Simulation summary

We ran DD-PBE0 on O-site vacancy in 14:1 In:Si amorphous oxide (cation atomic ratio) (remark: a learned potential made the glass; not checked against measurements; only 6 of 24 sites gave a value; in r2SCAN it would probably ionise first at most sites; a larger cell would probably lower r2SCAN's barrier at most sites) and found that its standard deviation over sites of the lowest single-hop barrier (charge 0, the vacancy moves) is 0.63 eV.
We ran r2SCAN meta-GGA on H interstitial in amorphous In-Ge-O (In:Ge = 5:1) (remark: a learned potential made the glass; not checked against measurements) and found that its standard deviation over sites of the lowest single-hop barrier (charge +1, the proton moves to another O) is 0.26 eV.
We ran r2SCAN meta-GGA on H interstitial in amorphous In-Nb-O (In:Nb = 5:1) (remark: a learned potential made the glass; not checked against measurements; only 4 of 12 sites gave a value; in r2SCAN it would probably ionise first at some sites) and found that its standard deviation over sites of the lowest single-hop barrier (charge -1, from H on metal to a hydroxyl) is 0.39 eV.
When interstitial H in amorphous Sn-Zn oxide (Sn:Zn = 1:2) is calculated with DD-PBE0 (remark: a learned potential made the glass; not checked against measurements), the standard deviation over sites of the lowest single-hop barrier (charge +1, the proton moves to another O) is 0.32 eV.